Computed values

GFN1-xTB (tight binding) predicts that orthorhombic C4ScTi3 [Cmmm] has a lowest optical-branch frequency at the BZ center (negative for an imaginary mode) of 187.1 cm^-1.